First-principles data

| Crystal | Symmetry | Case | Theory | Remark | Net spin on all the Cd atoms [electrons] | Net spin on all the Ga atoms [electrons] | Net spin on all the N atoms [electrons] |
|---|---|---|---|---|---|---|---|
| wurtzite gallium mononitride | P6$_3$mc | complex formed by Cd at the Ga position and a Ga self-interstitial (Cd$_\text{Ga}$–Ga$_\text{i}$), charge +1, spin 1/2, about Cs symmetry | HSE06 | this charge is never the stable one | 0.02 | 0.42 | 0.56 |